Calculated properties

When Bi<sub>3</sub>TeS<sub>2</sub> [No. 164] is calculated with r²SCAN+rVV10, the heat of formation is -0.30 eV atom⁻¹.
When Ga<sub>2</sub>VO<sub>4</sub> [No. 74] is calculated with Boltzmann equation in r²SCAN+U+rVV10 (remark: without scattering by electrons or spins), the smallest principal value of the lattice thermal conductivity tensor at 300 K from the Boltzmann transport equation with r²SCAN+U is 24.43 W/mK, the lattice thermal conductivity anisotropy κ<sub>max</sub>/κ<sub>min</sub> at 300 K (r2SCAN+U, BTE) is 1.12, the r2SCAN+U BTE lattice thermal conductivity κ<sub>lat</sub> at 300 K, averaged over x, y and z is 25.50 W/mK and the average lattice thermal conductivity at 300 K for a grain size of 20 nm (r2SCAN+U+rVV10) is 6.15 W/mK.
When Li4Ni3Mn5O16 [P2/m] is calculated with HSE, the average volume per atom is 9.6 Å³/atom.
In experiments on SrWO4 (I41/a), the formation enthalpy is -398.3 kcal/mol (298 K). We ran r²SCAN+U on scheelite-type strontium tungsten oxide and found that its heat of formation is -2.83 eV atom⁻¹.